DFT results

Compound, Space group, Functional, "Relative permittivity εr (electronic contribution, averaged over directions)", Directionally averaged long-wavelength refractive index
Pb2O3, R-3, DFT-PBEsol, 7.039, 2.653